Computed values

the reaction Ru(dmbd)(CO)2* → Ru(dmbd)(CO)* + CO* on Ru(0001), dmbd: 2,3-dimethylbutadiene by rev-vdW-DF2 (remark: this method puts whole depositions too far uphill) => Δ_rE for separately adsorbed species -0.05 eV
(Y, Sc)-codoped HfO₂ in the antipolar Pbca structure (6.25% and 6.25% cation substitution, respectively, with compensating vacancies at 3.12% of O sites), stress-free, one quasi-random Hf28Y2Sc2O62 cell by HSE06 on r²SCAN+rVV10 geometries (remark: not checked against measurements) => energy difference from the polar Pca2_1 phase, E − E(Pca2_1) -5.6 meV per formula unit
β-Ga2O3 in C2/m, Ni on Ga's site, octahedral Ga site, charge -1, 2 unpaired electrons, no free-carrier scattering, 1e20 defects/cm³ by r²SCAN + T-matrix and Boltzmann transport (remark: this method missed its lab check on dopants that give free carriers; the defect's scattering is probably a little low; leaves out scattering by the defect's spin or reorientation) => ⟨τ_ph-def⁻¹⟩ at 1.5 THz 0.21 ns⁻¹, ⟨τ_ph-def⁻¹⟩ at 2 THz 0.75 ns⁻¹, ⟨τ_ph-def⁻¹⟩ at 3 THz 3.4 ns⁻¹, ⟨τ_ph-def⁻¹⟩ at 4 THz 15 ns⁻¹, ⟨τ_ph-def⁻¹⟩ at 6 THz 28 ns⁻¹
the gas-phase reaction SnH3(NEtMe) → SnH2(NEtMe) + H by a collision-limit estimate on ωB97M(2)//PBE0-D3(BJ) (remark: not checked against measurements) => upper-limit estimate of log10(k_∞ / s⁻¹) at T = 200 °C -16.5, upper-limit estimate of log10(k_∞ / s⁻¹) at T = 300 °C -10.7, upper-limit estimate of log10(k_∞ / s⁻¹) at T = 400 °C -6.6